Computed values

Compound; Symmetry; Functional; Remark; Longest Mg–neighbour distance in the first coordination sphere [Å]
MgZrF₆; P4/mmm; hybrid DFT (HSE06); doubtful; 2.153